Calculated properties

We ran r²SCAN+rVV10 on BaCuVTe₃ (Cmcm, No. 63) and found that its Ba-5d N(E_F) per eV per Ba atom is 0.066, its Cu-3d N(E_F) per eV per Cu atom is 0.21, its V-3d N(E_F) per eV per V atom is 1.57, its Te-5s N(E_F) per eV per Te atom is 0.005 and its Te-5p N(E_F) per eV per Te atom is 0.28. When Pt₃AuSn₆ (R3̄m, No. 166) is calculated with r2SCAN meta-GGA, the density of states at the Fermi level with spin-orbit coupling is 0.28 per eV per atom. When Li₂Co₃MnO₈ (C2/m, No. 12) is calculated with r²SCAN+U, the largest magnetic moment from the spin density integrated over an atomic sphere is 2.64 Bohr magnetons. We ran r²SCAN+rVV10 shifted to the HSE06 gap on UH₄C₈O₆ (P1̄, No. 2) and found that its refractive index at 589 nm in a direction 57° from the a axis is 1.64, its refractive index at 589 nm in a direction 39° from the a axis is 2.02 and its RI at 589 nm (39° from the c axis) is 2.05. We ran r2SCAN meta-GGA on PdAl (P213) and found that its ħω_p (intraband, unscreened) is 4.24 eV, its lowest plasmon energy is 18.89 eV, its plasmonic figure of merit −ε′/ε″ at 633 nm is 0.21, its fraction of incident sunlight absorbed by an opaque specimen is 43 %, its visible light transmittance of a 10 nm film is 35 % and its average interband contribution to Im(ε) in the 800–2500 nm range is 33. We ran r2SCAN meta-GGA on Pd₆ZnAs (P4/mmm, No. 123) and found that its imaginary dielectric function ε_2 (interband only) at 3 eV is 15 and its imaginary dielectric function ε_2 (interband only) at 5 eV is 6.1. We ran r²SCAN+rVV10 on C₁₃H₁₁FO₄ (P1̄, No. 2) and found that its Bader partial charge averaged over C sites is 0.35 e, its Bader partial charge averaged over H sites is 0.07 e, its Bader partial charge averaged over O sites is -1.18 e and its Bader partial charge averaged over F sites is -0.69 e. When BaLa₅In₆ (P2/m, No. 10) is calculated with r2SCAN meta-GGA, the volume-specific absorption cross-section σ_abs/V of a small sphere in H₂O (400–700 nm) is 18 μm²/μm³ and the volume-specific absorption cross-section σ_abs/V of a small sphere in H₂O (700–1350 nm) is 4.6 μm²/μm³.